Simulation summary

crystal	space group	method	result
ZnVF<sub>6</sub>	R-3m	r²SCAN	maximum site-projected spin moment 0.832 μB
manganese thiogallate	I-4	HSE	maximum site-projected spin moment 4.483 μB
Fr<sub>2</sub>CsCuF<sub>6</sub>	Fm-3m	HSE	maximum site-projected spin moment 1.297 μB; ν<sub>H</sub> 0.355; polycrystalline longitudinal sound velocity 2.784 km/s; speed of sound (shear waves, polycrystal) 1.320 km/s; elastic-constant Debye temperature T<sub>D</sub> 159.5 K
Ni2ZrTiO6	R3	mTASK	maximum site-projected spin moment 1.744 μB